With r²SCAN, we obtain for interstitial H (charge 0; as H on metal; nearest metals Zn at 1.7 Å, In at 2.6 Å, In at 2.8 Å, In at 3.0 Å and Ga at 3.2 Å) in a-InGaZnO4 (low density, 4.75 g/cc) (remark: not checked against measurements; a learned potential made the glass; the structure isn't a minimum in HSE06; this form is never the stable one in HSE06) a root-mean-square width of the entire electron spin resonance spectrum arising from indium, gallium and hydrogen hyperfine interactions of 21.3 mT, a root-mean-square width of the entire electron spin resonance spectrum arising from indium, gallium and hydrogen hyperfine interactions (neglecting the nucleus that broadens it most) of 11.4 mT and a spin PR (fraction of the ~170-atom supercell) of 0.033.